{"formula": "Ag3AsO4", "sg": "P-43n", "case": "at 2 GPa", "xc": "DFT-PBEsol", "density of electronic states g(E) within roughly 0.4 eV on either side of the Fermi level [states/eV per atom]": 0.314}
{"formula": "UPd2Si2", "sg": "I4/mmm", "xc": "LDA (VWN)", "density of electronic states g(E) within roughly 0.4 eV on either side of the Fermi level [states/eV per atom]": 1.555, "maximum atom-resolved spin moment [Bohr magnetons]": 1.807, "observed": "ordered moment 1.9 μB (ThCr2Si2 type, for U, 8 K, elastic neutron scattering)"}
{"formula": "NpSi", "sg": "P21/m", "case": "+4.5% biaxial strain in the (100) plane, other dimensions held", "xc": "DFT-HSE06", "density of electronic states g(E) within roughly 0.4 eV on either side of the Fermi level [states/eV per atom]": 0.559, "maximum atom-resolved spin moment [Bohr magnetons]": 3.814}
{"formula": "CoIn₂", "sg": "P6₂22, no. 180", "case": "7.5 GPa", "xc": "DFT-PBEsol", "density of electronic states g(E) within roughly 0.4 eV on either side of the Fermi level [states/eV per atom]": 0.843, "enthalpy difference with respect to the Fddd structure [meV atom⁻¹]": 7.510}